compound & space group & system & theory & remark & result \\
\hline
vanadium aluminum carbide & P63/mmc, hexagonal & point defect Na_Al & PBEsol on r²SCAN geometries & not checked against measurements & Na impurity formation energy, referenced to bulk Na and bulk Al 3.10 eV \\
Ti2AlN & P63/mmc, hexagonal & point defect Ge_N & PBEsol on r²SCAN geometries & not checked against measurements & heat of solution of germanium (references: bulk Ge, N2) 6.35 eV \\